compound; system; functional; remark; minimum E_seg with respect to an equivalent bulk RuAl site (negative if bound) [eV]
interstitial F at the Σ3 (112)[1-10] STGB in CsCl-structured RuAl; 1.15 solute atoms per nm²; RPBE; not checked against measurements; -1.28